* TaW2 (10-10) (P-3m1), film thickness 3.9 Å: DFT (PBE) electronic DOS in a window of about ±0.2 eV centered on the Fermi energy 1.202 states/eV per atom